Calculated properties

Compound; Space group; Case; Method; Remark; net spin magnetization integrated over the cell [μB]; Maximum local spin moment [μB]
Na2ScCrO4; P2/m; Co-on-Cr substitution (Co_Cr), site fraction 1/4; DFT (PBEsol); -; 9; 2.517
BaNb2O6; C2/m; neutral Cu at an interstitial site (Cu_i), calculated in a cell of 27 atoms; WC; doubtful; 0.000; 0.000